First-principles data

HSE06 run on silicon, defect pair of interstitial F and substitutional Zn, charge +1, spin 1, about Cs symmetry, nucleus: Si with 3 Si at 2.32 to 2.34 Å and 1 Zn at 2.44 Å, with the most spin (remark: the ground state is unsure; not fully relaxed; sensitive to the k-mesh; the isotropic part lacks core polarization) finished: A_iso(²⁹Si) = -23.5 MHz, anisotropic ²⁹Si hyperfine constant b (A∥ = a + 2b) = -17.6 MHz